According to DFT-r2SCAN, Ni2AuZn (P4/mmm, tetragonal) (external pressure of 7.5 GPa) has a volume of 12.3 Å³/atom.
According to DFT-PBEsol, TiCu4 (I4/m, tetragonal) has a volume of 12.2 Å³/atom.
According to optB88-vdW, Mn2Ge (P63/mmc) (spins ferromagnetic) has a volume of 12.8 Å³/atom.
At the PBEsol+D3(BJ) level, CBrN (P4/nmm, tetragonal) (external pressure of 1 GPa) shows a volume of 19.2 Å³/atom.
At the PET-OMAD-S (machine-learned potential) level, TlSbSeTe (R3m, rhombohedral) shows a volume of 29.8 Å³/atom.
According to DFT-PBEsol, FrLi3S2 (P-3m1, trigonal) has a volume of 32.0 Å³/atom.
According to DFT-HSE06, Ru4Au5 (I4/mmm) has a volume of 15.7 Å³/atom.
According to MEAM (force field), MnCo2Ni5 (Cmmm) has a volume of 11.1 Å³/atom.